Relaxed structures from a DFT study of interstitial Fe in GaAl7N8 (Cm)

They can include metastable forms and reference structures, such as a clean host or a free molecule. Learned potentials proposed many of the starting structures, and made any amorphous part.

A periodic cell (Al28FeGa4N32, charge +2), relaxed in DD-RSH-CAM with forces of up to 0.15 eV/Å left:
65
Lattice="-5.0094 -6.2314 -5.3961 5.0094 -6.2314 5.3961 -5.0098 -6.2314 5.3975" pbc="T T T"
Al -4.888 -7.614 -2.594
N -4.444 -9.359 -1.921
Al -2.491 -9.359 -1.823
Al -2.461 -6.209 -1.799
Al -2.461 -3.127 -1.808
N -4.361 -6.136 -1.745
N -6.97 -9.359 0.006
Ga -5.033 -9.359 -0.018
N -1.918 -9.359 -0.023
Al -0.003 -9.359 0.004
N -1.938 -6.244 -0.006
N -1.84 -3.127 0.039
N -4.391 -10.957 0.863
Al -7.509 -10.92 0.909
Al -2.497 -10.912 0.881
N 0.619 -10.893 0.916
N -4.391 -7.761 0.863
Al -2.497 -7.805 0.881
N 0.619 -7.825 0.916
Al -2.54 -4.728 0.878
N 0.559 -4.595 0.944
N 0.559 -1.66 0.944
Fe -0.723 -3.127 1.789
Al -4.98 -10.938 2.636
Al -4.98 -7.779 2.636
N -1.836 -14.075 2.678
N -6.936 -14.019 2.696
Al -5.022 -14.034 2.712
N -6.873 -10.908 2.697
N -1.873 -10.928 2.675
Al 0.022 -10.878 2.691
N -1.873 -7.789 2.675
Al 0.022 -7.84 2.691
N -1.836 -4.642 2.678
Al 0.122 -4.872 2.802
N -4.369 -12.474 3.549
N -4.349 -9.359 3.454
Al -2.455 -9.359 3.538
N -4.369 -6.243 3.549
N -4.432 -15.59 3.601
Al -2.557 -15.59 3.646
Al -2.476 -12.471 3.583
N 0.653 -9.359 3.575
Al 2.548 -6.277 3.598
Al -2.476 -6.246 3.583
N 0.648 -6.35 3.651
Al -4.877 -9.359 5.166
Ga -5.013 -12.478 5.388
N -1.919 -12.466 5.391
Al -0.007 -12.442 5.421
N -1.98 -9.359 5.37
Ga -0.012 -9.359 5.394
N -1.919 -6.251 5.391
Al -0.007 -6.276 5.421
Ga -5.013 -6.24 5.389
N 3.071 -6.242 5.39
Al -2.5 -14.029 6.305
Al -2.504 -10.907 6.295
N 0.602 -10.933 6.338
Al -2.504 -7.811 6.295
N 0.602 -7.785 6.339
Al 2.469 -7.758 6.274
N -1.863 -14.041 8.093
N -1.926 -10.931 8.092
Al -0.013 -10.915 8.108

A periodic cell (Al28FeGa4N32, charge +2, net moment 4 μB), relaxed in DD-RSH-CAM with forces of up to 0.19 eV/Å left:
65
Lattice="-5.0094 -6.2314 -5.3961 5.0094 -6.2314 5.3961 -5.0098 -6.2314 5.3975" pbc="T T T"
Al -4.842 -7.631 -2.589
N -4.393 -9.359 -1.874
Al -2.469 -9.359 -1.803
Al -2.453 -6.211 -1.801
Al -2.473 -3.127 -1.824
N -4.354 -6.139 -1.749
N -6.963 -9.359 0.019
Ga -5.016 -9.359 -0.009
N -1.907 -9.359 -0.003
Al -0.009 -9.359 0.022
N -1.932 -6.252 -0.01
N -1.866 -3.127 -0.008
N -4.387 -10.96 0.872
Al -7.505 -10.922 0.914
Al -2.494 -10.912 0.885
N 0.624 -10.893 0.915
N -4.387 -7.758 0.872
Al -2.494 -7.806 0.885
N 0.624 -7.824 0.915
Al -2.567 -4.753 0.853
N 0.593 -4.617 0.925
N 0.594 -1.638 0.925
Fe -0.867 -3.127 1.806
Al -4.984 -10.938 2.637
Al -4.984 -7.779 2.637
N -1.866 -14.054 2.698
N -6.934 -14.021 2.693
Al -5.026 -14.03 2.706
N -6.873 -10.911 2.695
N -1.872 -10.929 2.676
Al 0.021 -10.884 2.688
N -1.872 -7.789 2.676
Al 0.021 -7.834 2.688
N -1.866 -4.664 2.698
Al 0.167 -4.855 2.808
N -4.342 -9.359 3.446
N -4.377 -12.474 3.547
Al -2.445 -9.359 3.534
N -4.377 -6.244 3.547
N -4.456 -15.59 3.609
Al -2.485 -12.462 3.588
N 0.643 -9.359 3.562
Al -2.485 -6.255 3.588
N 0.655 -6.347 3.647
Al 2.557 -6.275 3.595
Al -2.605 -15.59 3.696
Al -4.838 -9.359 5.159
Ga -5.002 -12.477 5.39
N -1.912 -12.476 5.387
Al -0.01 -12.452 5.415
N -1.976 -9.359 5.367
Ga -0.014 -9.359 5.383
Al -0.01 -6.265 5.415
Ga -5.002 -6.241 5.39
N -1.912 -6.242 5.387
N 3.077 -6.234 5.386
Al 2.442 -7.733 6.249
Al -2.496 -14.027 6.31
Al -2.491 -10.915 6.286
N 0.589 -10.936 6.328
Al -2.491 -7.802 6.286
N 0.589 -7.781 6.328
N -1.864 -14.038 8.091
N -1.924 -10.928 8.09
Al -0.017 -10.919 8.103

A periodic cell (Al28FeGa4N32, net moment 2 μB), relaxed in DD-RSH-CAM with forces of up to 0.14 eV/Å left:
65
Lattice="-5.0094 -6.2314 -5.3961 5.0094 -6.2314 5.3961 -5.0098 -6.2314 5.3975" pbc="T T T"
Al -4.964 -7.8 -2.666
Al -2.379 -3.235 -1.903
Al -7.521 -9.358 -1.768
N -4.369 -9.351 -1.828
Al -2.48 -9.34 -1.798
N -4.403 -6.24 -1.8
Al -2.506 -6.248 -1.803
Al -5.054 -12.467 0.027
N -6.97 -9.356 0.025
N -1.904 -9.352 0.002
Al 0.005 -9.354 0.015
Ga -5.016 -9.348 0.001
N -1.972 -6.223 0
Ga -0.02 -6.221 0.022
N -1.907 -3.106 -0.004
Al -7.525 -10.925 0.895
N -4.394 -10.928 0.904
Al -2.511 -10.912 0.893
N 0.605 -10.909 0.885
N -4.402 -7.752 0.905
Al -2.516 -7.793 0.887
N 0.592 -7.813 0.914
Al -2.523 -4.653 0.893
N 0.593 -4.632 0.926
N 0.595 -1.59 0.925
N -6.907 -14.024 2.704
N -6.839 -10.995 2.656
Al -4.959 -10.945 2.684
N -1.909 -10.917 2.697
Al 0.004 -10.947 2.659
Al -5.001 -7.782 2.679
N -1.934 -7.805 2.682
Al -0.05 -7.822 2.684
N -1.915 -4.663 2.699
Al -0.008 -4.651 2.697
Al -4.997 -14.005 2.762
N -1.832 -14.031 2.805
N 0.734 -9.448 3.362
N -4.387 -6.229 3.53
N 0.622 -6.165 3.547
Al 2.555 -6.137 3.533
N -4.408 -15.579 3.622
N -4.371 -12.455 3.614
Al -2.485 -12.461 3.634
N -4.441 -9.352 3.579
Al -2.537 -9.356 3.576
Al -2.492 -6.237 3.581
Fe 1.362 -7.882 4.549
N -1.906 -12.461 5.425
Al 0.003 -12.452 5.396
N -2.036 -9.364 5.392
Al -5.003 -9.348 5.394
Ga -0.117 -9.34 5.388
Ga -5.007 -6.243 5.364
N -1.933 -6.242 5.391
N 3.059 -6.242 5.382
Al -2.525 -14.022 6.311
Al -2.531 -10.913 6.305
N 0.595 -10.908 6.295
Al -2.521 -7.79 6.306
Al 2.611 -7.768 6.46
N 0.718 -7.65 6.498
N -1.891 -14.012 8.097
N -1.859 -10.859 8.07
Al 0.032 -10.88 8.081

A periodic cell (Al28FeGa4N32, charge -2, net moment 2 μB), relaxed in DD-RSH-CAM:
65
Lattice="-5.0094 -6.2314 -5.3961 5.0094 -6.2314 5.3961 -5.0098 -6.2314 5.3975" pbc="T T T"
Al -4.922 -7.786 -2.669
Al -2.342 -3.164 -1.912
N -4.365 -9.365 -1.839
Al -2.476 -9.353 -1.806
Al -7.504 -9.349 -1.781
N -4.416 -6.2 -1.805
Al -2.523 -6.209 -1.786
N -6.963 -9.354 0.018
N -1.89 -9.352 -0.003
Ga -5.019 -9.31 -0.018
N -1.97 -6.216 0.001
Ga -0.041 -6.243 -0.032
N -1.851 -3.097 -0.013
Al -5.022 -12.417 0.053
Al -7.515 -10.915 0.908
Al -2.505 -10.935 0.87
N 0.632 -10.893 0.888
N -4.394 -10.845 0.88
Al -2.512 -7.787 0.865
N 0.592 -7.795 0.89
N -4.391 -7.742 0.872
Al -2.511 -4.646 0.89
N 0.6 -1.572 0.924
N 0.526 -4.691 0.95
N -4 -13.478 1.159
Al -5.026 -14.1 2.58
Al -4.975 -7.759 2.649
N -6.836 -10.972 2.662
Al -4.961 -10.954 2.663
N -1.897 -10.925 2.668
Al 0.023 -10.891 2.671
N -1.93 -7.811 2.667
Al -0.04 -7.832 2.656
N -1.896 -4.667 2.711
Al -0.008 -4.683 2.719
N -6.992 -13.981 2.762
N -1.775 -14.046 2.796
N 0.821 -9.369 3.233
Al -2.554 -9.381 3.543
N -4.463 -9.345 3.524
N -4.352 -6.222 3.516
N -4.368 -15.581 3.647
N -4.398 -12.472 3.589
Al -2.517 -12.487 3.576
Al -2.478 -6.239 3.58
N 0.61 -6.235 3.591
Al 2.534 -6.236 3.578
Fe 1.072 -8.178 4.759
N -2.327 -9.461 5.348
Ga -4.931 -6.217 5.342
N 3.183 -6.188 5.333
Al -4.988 -15.58 5.405
N -1.928 -12.483 5.392
Al -0.012 -12.449 5.377
Al -4.914 -9.361 5.38
N -1.921 -6.239 5.403
Ga -0.427 -9.36 5.966
Al -2.528 -14.028 6.296
Al -2.621 -10.987 6.311
N 0.638 -11.033 6.322
Al -2.491 -7.833 6.32
Al 2.748 -7.691 6.399
N -1.839 -13.992 8.05
N -1.925 -10.924 8.085
Al 0.001 -10.846 8.065
